Calculated properties

the first transition state in the aqueous cleavage of the Ge-Si bond of Ge(OH)2-Si on an edge of a ten-atom cage cut from silicon and capped with H, as on a (100) face, with Si elsewhere (a cluster model of SiGe) by HF2⁻ (3 further explicit waters, etchant at 1 mol/L, associative path; at this point: Ge-F forms) was studied in B3LYP-D4/C-PCM, where its distance between the central Ge and the leaving Si equals 2.394 Å, its imaginary frequency magnitude equals 60 cm^-1, its internuclear distance of the nascent Ge–F bond equals 2.686 Å and its entering group–reaction centre–leaving group angle equals 82 °.
Within B3LYP-D4/C-PCM, the intermediate in the aqueous cleavage of the Ge-Si bond of Ge(OH)2-Si on an edge of a ten-atom cage cut from silicon and capped with H, as on a (100) face, with Si elsewhere (a cluster model of SiGe) by water (3 further explicit waters, in pure water, direct path with no adduct; at this point: with the bond broken and a new group on the center) is found to have a distance between the central Ge and the leaving Si of 3.928 Å.
Within B3LYP-D4/C-PCM, the second transition structure along the aqueous reaction pathway for F⁻-mediated Ge–Si scission in SiGe modeled as a Ge(OH)F<sub>2</sub>-SiH<sub>3</sub> cluster (3 further explicit waters, etchant at 1 mol/L, associative path; at this point: Ge-O forms, Ge-Si breaks and H transfer) is found to have a distance between the central Ge and the leaving Si of 3.444 Å, an imaginary frequency magnitude of 211 cm^-1, an internuclear distance of the nascent Ge–O bond of 1.910 Å and an entering group–reaction centre–leaving group angle of 65 °.
Within B3LYP-D4/C-PCM, the first intermediate in the aqueous oxidation of the Ge-Si bond of Ge(OSiH3)2(SiH3)-SiH3 (a cluster model of SiGe under its native oxide) by H2O2 (3 further explicit waters, etchant at 1 mol/L, multistep oxidation; at this point: with the bond whole) is found to have a distance between the central Ge and the leaving Si of 2.421 Å.
Within B3LYP-D4/C-PCM, the second intermediate in the aqueous cleavage of the Ge-Si bond of GeH2(OH)-SiH3 (a cluster model of SiGe) by NH2O⁻ (3 further explicit waters, etchant at 1 mol/L, associative path; at this point: with the bond broken and a new group on the center) is found to have a distance between the central Ge and the leaving Si of 4.393 Å.
Within B3LYP-D4/C-PCM, the fourth transition state in the aqueous oxidation of the Ge-Si bond of Ge(OH)3-SiH3 (a cluster model of SiGe) by peracetic acid with HF (3 further explicit waters, etchant at 1 mol/L, its parts already together, multistep oxidation; at this point: Ge-Si breaks) is found to have a distance between the central Ge and the leaving Si of 2.583 Å and an imaginary frequency magnitude of 200 cm^-1.
the third transition state in the aqueous oxidation of the Ge-Si bond of Ge(SiH3)(OH)2-SiH3 (a cluster model of SiGe) by H2O2 with NH3 (3 further explicit waters, etchant at 1 mol/L, its parts already together, multistep oxidation; at this point: Ge-O forms, O-O breaks and H transfer) was studied in B3LYP-D4/C-PCM, where its distance between the central Ge and the leaving Si equals 3.034 Å, its imaginary frequency magnitude equals 63 cm^-1, its internuclear distance of the nascent Ge–O bond equals 2.697 Å and its entering group–reaction centre–leaving group angle equals 34 °.
the first intermediate in the aqueous oxidation of the Ge-Si bond of GeH<sub>2</sub>(SiH<sub>3</sub>)-SiH<sub>3</sub> (a cluster model of SiGe) by H<sub>2</sub>O<sub>2</sub> (6 further explicit waters, etchant at 1 mol/L, multistep oxidation; at this point: with the bond whole) was studied in B3LYP-D4/C-PCM, where its distance between the central Ge and the leaving Si equals 2.411 Å.